Simulation summary

SrPd3Sb (Imma) was studied in DFT (r2SCAN), where its average interband dielectric loss factor ε″ over the 800–2500 nm band equals 21. Within DFT (r2SCAN), hexagonal Ni₆Ge₂Si (P-62m) is found to have an average interband dielectric loss factor ε″ over the 800–2500 nm band of 28.